Simulation summary

At the PET-MAD-S 1.6 (machine-learned potential) level, trigonal CsLiHgF₆ (P312, No. 149) shows a C44 of 10.43 GPa, a Poisson's ratio (Hill) of 0.358, a polycrystalline longitudinal elastic wave velocity vl of 2.869 km/s, a S-wave velocity of the polycrystalline material of 1.349 km/s and a θD from elastic constants of 170.5 K.

At the r2SCAN level, a neutral oxygen vacancy defect (Vac_O) (site 1 of 2) in monoclinic Ba₆NO₃F₂ (C2/m, No. 12) (36-site supercell, all Δμ = 0 relative to the elemental phases) shows a defect formation energy of 6.37 eV.

At the PBEsol level, nickel substituting for gold (Ni_Au) (8-fold site) in hexagonal CaAu₅ (P6/mmm, No. 191) (1-in-30 replacement) shows a density of electronic states g(E) within roughly 0.4 eV on either side of the Fermi level of 0.350 states/eV per atom.

At the r2SCAN level, Sn substituting for Bi in Cs3Bi2 (C2/c) (12.5% Sn) shows a density of electronic states g(E) within roughly 0.4 eV on either side of the Fermi level of 0.882 states/eV per atom.

At the r2SCAN level, Cu substituting for Ni in MgNiO2 (Pmmm) (1 in 8) shows a M_tot per cell of 1 Bohr magnetons and a maximum spin magnetic moment on a single atom of 1.579 Bohr magnetons.

At the SevenNet-l3i5 (machine-learned potential) level, chlorine substituting for selenium (Cl_Se) in monoclinic YAgSSe (P2₁, No. 4) (1-in-8 replacement) shows a substitution energy E_sub of -0.58 eV.

According to PET-OMat-S (machine-learned potential), orthorhombic FePt₃Cu₂ (Cmmm, No. 65) has a Hill shear modulus of 67.70 GPa, an isotropic Young's modulus in the Voigt–Reuss–Hill (VRH) scheme of 180.6 GPa, a Poisson's ratio (Hill) of 0.334, a polycrystalline longitudinal elastic wave velocity vl of 4.213 km/s, a S-wave velocity of the polycrystalline material of 2.106 km/s and a θD from elastic constants of 292.3 K.

At the HSE06 level, aluminum substituting for gallium (Al_Ga) in cubic In₃GaBi₄ (P4̄3m, No. 215) (1-in-4 replacement) shows a substitution energy E_sub of -0.02 eV.

At the GAM level, the hexagonal KZnP(112̄0) surface (P6₃/mmc, No. 194) (4.0 Å thick film) shows a CBM depth below vacuum of 1.60 eV.

According to optPBE-vdW, Zr substituting for Ta (site 1 of 2) in TiTa2NbC4 (P4mm) (1 in 8) has a density of electronic states g(E) within roughly 0.4 eV on either side of the Fermi level of 0.324 states/eV per atom.

According to TASK, In5GaTeSe5 (Cm) has a directional harmonic mean hole mass ⟨1/mh*⟩⁻¹ of 0.375 m₀.

According to MS-B86bl, Mg3Te2Se (Immm) (remark: doubtful) has a CBM effective mass of 0.24 m₀.

According to HSE06, the (100) surface of In3Al2AsSb4 (I-4m2) (8.9 Å film) has a mean distance to the closest neighbouring atom of 2.680 Å, a height difference between the highest and lowest nuclei in the film of 7.835 Å and a shortest interatomic contact of 2.439 Å.

At the PBEsol level, trigonal Ce₂O₂S (P3̄m1, No. 164) (remark: doubtful: the smearing may have much effect on the result) shows a magnetic moment of 0.40 μ_B/atom.

At the r2SCAN level, the tetragonal Ti₂Sn(0 0 1) surface (I4/mmm, No. 139) (18.0 Å thick film) shows a calculated band gap of 0.00 eV.

According to r2SCAN, a neutral Sn vacancy (9-fold site) in LaIr6Sn4 (P-6m2) (33-atom cell, from the pure elements) has a defect formation energy of 1.87 eV.